Simulation summary

At the rev-vdW-DF2 level, the reaction NiCp2* → Ni(cyclo[CCHCHCHCH])(Cp)* + H* on Ni-terminated δ-Ni2Si(100) (axes b < a < c) shows a C-H separation at the saddle point for the dissociating bond of 1.98 Å, a TS imaginary mode frequency with a frozen slab (absolute value) of 459 1/cm, a transition-state net Bader charge of the adsorbate of -0.20 e and a zero-point energy contribution to the forward activation barrier of -0.14 eV.
According to rev-vdW-DF2, Pt on W's site in free-standing monolayer 2H-WSe2 (remark: not checked against measurements) has a neutral formation energy relative to fcc Pt and bcc W of 3.56 eV.
At the transition-state theory on rev-vdW-DF2//r2SCAN+rVV10 level, the reaction [C4H9S]* + TiCl4 → Cl* + [C4H9S]TiCl3 at a full inhibitor layer of butanethiol (bound by BuSH + OH* → C4H9S* + H2O; 2.7 per nm²) on amorphous TiO2 surface with an OH density of 4.1 nm⁻² (1.46 nm² slab cell, gas phase at 10 Pa) (remark: not checked against measurements; in the adsorbed product the ligand only bridges to the surface; no saddle was found; one patch of a glass that a learned potential made; the products lie above the transition state; with estimated vibrations) shows a log10 of net reaction events per site per second at 150 °C, disregarding competing reactions of 0.6, a log10 of net reaction events per site per second at 250 °C, disregarding competing reactions of 3.7 and a log10 of net reaction events per site per second at 350 °C, disregarding competing reactions of 4.0.
At the LAK on r2SCAN geometries level, an In atom (bonded to 5 O; 3.40 Å from the defect) at an O vacancy holding one H (charge +1; as H on metal; the missing O was bonded to 2 In and 2 Zn; nearest metals Zn at 2.0 Å, In at 2.1 Å, In at 2.4 Å, Zn at 2.6 Å and Zn at 3.1 Å) in amorphous oxide with a metal composition of In:Ga:Zn = 3:1:1 (remark: such values missed their lab check, which had only other elements; a learned potential made the glass) shows a nuclear quadrupole interaction constant C_Q(¹¹⁵In) of 143 MHz.
According to r2SCAN+rVV10//rev-vdW-DF2, the reaction Ru(CH2CHCHCH2)(PhEt)(g) + 16 CH3CH2OH(g) → Ru(s) + 16 CH3CHO(g) + 12 CH4(g) (PhEt: ethylbenzene) (remark: this method missed its lab check, putting depositions too far uphill) has an electronic reaction energy ΔEr of 1.85 eV, a ΔG at 200 °C with each gas at 1 bar of -8.22 eV, a ΔG at 300 °C with each gas at 1 bar of -9.92 eV and a ΔG at 400 °C with each gas at 1 bar of -11.60 eV.
According to r2SCAN ΔSCF, an In atom (neighbours O at 2.09, 2.10, 2.16, 2.17, 2.37 and 2.41 Å; nearest metal Ga at 3.14 Å; 2.84 Å from the defect) at interstitial H (charge +1; as a hydroxyl; nearest metals Ga at 2.7 Å, In at 2.8 Å, In at 2.8 Å, In at 2.8 Å and Zn at 2.9 Å) in amorphous oxide with a metal composition of In:Ga:Zn = 3:1:2 (remark: not checked against measurements; a learned potential made the glass; includes a lasting rearrangement of the glass; without the cell's charged background, about 0.2 eV higher per unit of positive charge) has an In 3d BE shift vs. mean In BE of the defect-free film of 0.24 eV.
According to GGA-PBEsol, the band of the N-H stretch of weakly hydrogen-bonded NH bonded to three Al (6 modes per cell) on AlN(10-10), with one F on each top Al and one H on each top N (simulation cell of 0.9 nm²) (remark: not checked against measurements; rough, from few k-points) has an IR intensity per cell summed over both in-plane directions of 350 km/mol.
According to ωB97M-V/SMD//B3LYP-D4, the aqueous cleavage of the Si-O bond of Si(CH3)2(OSi(CH3)3)-OSi(CH3)3 by OH⁻ (3 extra explicit H2O, [etchant] = 1 M, associative pathway) (remark: this method missed its lab check) has a ΔG of the reactant complex vs. separated reactants (25 °C) of 29.2 kJ/mol, a Gibbs energy of the addition intermediate at 25 °C measured from the isolated reactants of 80.0 kJ/mol, a ΔG_TS2 relative to the free reactants (Si-O breaking, T = 25 °C) of 87.4 kJ/mol and a Gibbs free energy of the product complex relative to the separated reactants at 25 °C of 13.1 kJ/mol.
According to r²SCAN, the Σ5 (001) twist grain boundary in CsCl-type RhAl has a shortest Al-Al contact of 2.76 Å, a minimum Al-Rh distance of 2.35 Å and a shortest Rh-Rh contact of 2.89 Å.
According to r2SCAN+rVV10, w-GaN:La with La at 25% of cation sites (zero external stress, single Ga36La12N48 SQS cell, lowest-lying free (unconstrained) switching path found, 48-f.u. cell) has a saddle-point volume per cation site of 27.21 Å3, a c/a ratio at the transition state of 1.614 and a computed energy band gap (at the transition state) of 1.52 eV.
At the r2SCAN molecular dynamics level, one impact of a neutral 25 eV He atom on bare (100) face of W (normal impact, in-plane distance from the aim point 0.46 Å for outermost-layer W and 1.80 Å for W at depth 1.5 Å, sample at 0 K, depths referenced to the topmost host atom, negative outward) (remark: one trajectory, not a mean) shows a rise in potential energy 0.4 fs into the simulation of 0.02 eV, a rise in potential energy 2.2 fs into the simulation of 0.09 eV, a rise in potential energy 4.1 fs into the simulation of 0.24 eV, a rise in potential energy 6 fs into the simulation of 1.44 eV, a rise in potential energy 8.5 fs into the simulation of 20.49 eV and a rise in potential energy 11 fs into the simulation of 2.67 eV.
At the LDA on r2SCAN+rVV10 geometries level, the 180° domain wall on (110) in polar orthorhombic (Pca21) Hf0.5Zr0.5O2 (with the tetragonal pattern reversed and the polar layers in register, cations ordered in planes that alternate along b) (remark: not checked against measurements) shows a DW energy of 158.1 mJ/m² and an activation energy for concerted one-step motion of the full wall with oxygen crossing the cation plane of 55.0 mJ/m².
According to harmonic transition-state theory on rev-vdW-DF2, the conversion of hexafluoroacetylacetonate and H2O to hexafluoroacetylacetone (enol) and OH on rhodium (211) (all species adsorbed) (Hhfac: hexafluoroacetylacetone (enol), hfac: hexafluoroacetylacetonate) (remark: this method missed its lab check on barriers) has a log10 of the forward reaction rate per site in s⁻¹ at unit coverages and 200 °C of 7.9, a log10 of the forward reaction rate per site in s⁻¹ at unit coverages and 300 °C of 8.4, a log10 of the forward reaction rate per site in s⁻¹ at unit coverages and 400 °C of 8.8 and a base-10 logarithm of the per-site reverse rate constant in s⁻¹ at 300 °C and unit coverages of 7.1.
According to r2SCAN on r2SCAN+rVV10 geometries, one CO molecule in densified glassy SiO2 (in the ring of 9 Si and 9 O forming one cell's limiting constriction, whose centre lies 2.03 Å from the nearest atom of the undistorted network, shortest contact 2.32 Å for C···O) (remark: not checked against measurements; the glass is a bond-switching model) has an overall permeation barrier along the optimal minimum-energy path (MEP) through the glass, referenced to the isolated gas species of 1.43 eV and a diffusion activation energy ED (maximum along the most favourable pathway through the glass, measured from the most stable site) of 1.49 eV.
At the r2SCAN+rVV10 level, the Cl adatom defect in free-standing monolayer MoTe2 (2H phase) (remark: not checked against measurements) shows an uncharged-defect formation energy (μ from Cl2 gas) of -0.09 eV.
At the r2SCAN on r2SCAN+rVV10 geometries level, a C atom (bonded to 3 H and Al; one of 2 alike) of intact adsorbed AlMe3 on bare NiAl(110) (coverage 1.08 per nm²) shows a ground-state q_Bader(C) of -0.71 e, a Bader charge on core-ionised C, counting the hole's positive charge of -1.34 e and a change in adsorbate Bader electron population from the ground state to the core-hole state (overestimates electron transfer) of 0.44.
According to optB88-vdW//rev-vdW-DF2, Mo(CO)(ads) → Mo(ads) + CO(ads) on Mo(111) (remark: this method puts whole depositions too far uphill) has a reaction energy with each species adsorbed separately of -0.23 eV.
According to CCSD(T)//ωB97X-D3(BJ), cleavage of the RhBr–O bond in gas-phase RhOBr (remark: not checked against measurements; some of this molecule's thresholds have a large triples correction) has a BDE at 0 K of 3.91 eV.
According to transition-state theory on r2SCAN+rVV10 (no better than guessing on published processes), the initial uptake of dichlorobis(cyclopentadienyl)hafnium with no inhibitor on TiN(111), with a full layer of O in the places of the next N, and H on one O in three versus amorphous SiO2 with 4.1 OH per nm² (precursor at 10 Pa) (remark: this method missed its lab check on sticking probabilities; first steps on ideal surfaces, not a film's selectivity; one patch of a glass that a learned potential made; the limits are for a further step that takes 1 s or no time; the reference surface relaxed to a lower form; the slab has a lower form; this approach missed its lab check on selectivity; uptake on SiO2 may be too low; uptake on oxidised TiN may be too low) has a lower limit of log10 of the uptake rate on oxidized TiN over that on SiO2 at 150 °C of -11.9 and an upper limit of log10 of the uptake rate on oxidised TiN over that on SiO2 at 150 °C of -9.8.
According to rev-vdW-DF2, CH2C(CH2)NCCH2 adsorbed on Al-terminated θ-CuAl2(001) (remark: the surface itself rearranges) has a q_ads (Bader) of -2.32 e, a ΔΦ upon adsorption (1 adsorbate per 1.46 nm²) of -0.16 eV and a largest harmonic frequency of the adsorbed species of 3097 1/cm.
At the HSE06 on r2SCAN+rVV10 geometries level, tetragonal (P42/nmc) ZrO2 co-doped with 3.12 at.% Ca and 3.12 at.% Mo (cation basis) (zero stress, one Zr30CaMoO64 special quasirandom structure (SQS)) (remark: not checked against measurements) shows a highest occupied level relative to that of the polar Pca2_1 phase, aligned at the anions of -0.17 eV and a conduction band minimum relative to that of the polar Pca21 phase (aligned at the anions) of 0.42 eV.
According to RPBE, Nb on Pt's site in Pt [Fm-3m] (remark: the same calculation in PBEsol missed its lab check) has an elastic dipole P, with Pij = P δij (positive for expansion of the host) of 1.9 eV.
According to PBEsol ΔSCF on HSE06 geometries, a Si atom (bonded to 1 N at 1.63 Å and 3 O at 1.64 to 1.67 Å; 1.6 Å from the defect's centre; 2.2 Å into the amorphous SiO2 from the interface) at an N dangling bond (backed by two Si) (charge -1; 1.8 Å into the amorphous SiO2 from the interface) in a stack of nitrided SiO2/Si(001) (remark: atoms' shifts narrowly missed their lab check; one small model of the interface; the frozen core made Si's shifts 12% too large in test molecules) has a ΔEB(Si 2p) relative to the same atom in the defect-free system of -1.59 eV, a contribution of initial-state effects to the silicon 2p XPS shift compared with the same atom without the defect of -1.46 eV and a final-state (screening) contribution to the Si 2p binding energy shift relative to the same atom in the defect-free structure of -0.13 eV.
At the harmonic transition-state theory on r2SCAN+rVV10//rev-vdW-DF2 level, the reaction Ta((CH3)3CNH)(NH2)* → Ta(NH2)* + (CH3)3CNH* on N-terminated ε-TaN(10-11) (remark: the same calculation in rev-vdW-DF2 missed its lab check on barriers) shows a decadic logarithm of the forward rate coefficient in s⁻¹ at 200 °C of 4.1, a decadic logarithm of the forward rate coefficient in s⁻¹ at 300 °C of 5.8, a decadic logarithm of the forward rate coefficient in s⁻¹ at 400 °C of 6.9 and a base-10 logarithm of the per-site reverse rate constant in s⁻¹ at 300 °C and unit coverages of 5.6.
According to GGA-PBEsol, perovskite CaTiO3 with 1 Ca vacancy and 1 O vacancy in 8 formula units (lowest arrangement found, stress-free, space group P1, pseudocubic axes a ≤ b ≤ c) (remark: not checked against measurements; functionals give different space groups) has an a-axis lattice constant of 3.783 Å, a unit cell parameter b of 3.816 Å, a c-axis length of 3.834 Å, a formula-unit volume of 55.34 Å3, an average bond angle at the anions bridging octahedra of 154.5 ° and a maximum lattice angle deviation from 90° of 1.1 °.
At the r2SCAN + T-matrix and Boltzmann transport level, the point defect Bi_Ge in zinc-blende GeSi (modeled as ordered, charge state q = +1, no phonon scattering by electrons or holes) (remark: this method missed its lab check on dopants that give free carriers; the real, disordered material conducts heat much less well) shows a lattice thermal conductivity at room temperature for a defect concentration of 1 × 10¹⁷ cm⁻³ of 126 W/(m K), a lattice thermal conductivity at room temperature for a defect concentration of 1 × 10¹⁸ cm⁻³ of 115 W/(m K), a lattice thermal conductivity at room temperature for a defect concentration of 1 × 10¹⁹ cm⁻³ of 85.0 W/(m K), a lattice thermal conductivity κL (300 K, 1e20 defects/cm³) of 42.2 W/(m K) and a lattice thermal conductivity at room temperature for a defect concentration of 1 × 10²¹ cm⁻³ of 14.4 W/(m K).
At the GGA-PBEsol level, the point defect Ni_C in 3C-carborundum [F-43m] (charge state +2, Ni relaxed off-center, resembling an interstitial–vacancy pair) (remark: from a small supercell, whose images affect the defect strongly) shows a Ni–C distance for the 3 nearest C atoms among the neighbors of Ni and of its initial site of 2.11 Å, a longitudinal force constant between Ni and each of the 3 nearest C atoms neighboring it or its starting site of 4.4 eV/Å², a Ni–Si distance for the 3 nearest Si atoms among the neighbors of Ni and of its initial site of 2.14 Å, a longitudinal force constant between Ni and each of the 3 nearest Si atoms neighboring it or its starting site of 9.7 eV/Å², a nickel–silicon separation for the 4th closest Si in the combined coordination environment of Ni and its unrelaxed site of 3.45 Å and a longitudinal spring constant between nickel and its 4th nearest silicon atom among the neighbors of its relaxed and initial positions of -1.3 eV/Å².
According to HSE06-D3(BJ)//r2SCAN+rVV10, the reaction Sc(Me2amd)* + F* + H(Me2amd)(g) → Sc(Me2amd)2* + HF(g) (Me2amd = N,N'-dimethylacetamidinate) at a top Sc atom (originally bonded to 5 F) on 5-coordinated surface site of ScF3 (100) (cell area 1.62 nm²) (remark: not checked against measurements; a state may be metastable; crowded by its periodic images) has a reaction energy for uptake of the ligand of 1.44 eV.
At the r2SCAN-D4/SMD//B3LYP-D4 level, the cleavage of the Ga–P bond by HF in water for the GaCl2(H2O)-PH2 cluster model of GaP (3 additional explicit water molecules, 1 M etchant, pathway in which the metal first binds the incoming group) (remark: this method missed its lab check; in ωB97M-V/SMD it lies below a neighboring minimum, so is no barrier from that side; includes the metal's uptake of water; the metal may hold too few waters) shows a ΔG(TS3, Ga–P cleavage) vs. separated reactants at 25 °C of -9.5 kJ/mol.
According to r2SCAN on HSE06 geometries, the point defect N_i in wurtzite gallium mononitride (charge q = +1, electron spin 1, symmetry ≈ Cs) (remark: such values missed their lab check; not corrected for spin contamination; values under 150 MHz may be the supercell's) has a spin-spin contribution to the zero-field splitting D of 17597 MHz and a magnitude of the transverse zero-field splitting from dipolar spin-spin coupling alone of 58 MHz.
At the r2SCAN+rVV10 level, the etch step (*Ge)3GeCl + H2O(g) → (*Ge)3Ge(OH) + HCl(g) (H2O replacing Cl) on Cl-terminated Ge(111) (one Cl per surface Ge atom) (in-plane cell area of 1.25 nm²) shows a barrier ZPE correction (referenced to the adsorbed initial state) of -0.05 eV, a ZPE correction to the transition-state energy relative to the separated reactants of -0.03 eV, a ΔZPE_ads (before reaction) of 0.03 eV and a ZPE contribution to the overall reaction energy (reactants and products both separated) of -0.07 eV.
According to scalar-relativistic PBE0, an isolated neutral Ca–Sc atom pair (lowest-lying state found, central collision (b = 0), energy in the centre-of-mass frame) (remark: not checked against measurements) has an apsis of the collision at 1 eV of 2.340 Å, an apsis of the collision at 3 eV of 1.921 Å, an apsis of the collision at 10 eV of 1.569 Å, an apsis of the collision at 30 eV of 1.276 Å, an apsis of the collision at 100 eV of 0.958 Å and an apsis of the collision at 300 eV of 0.718 Å.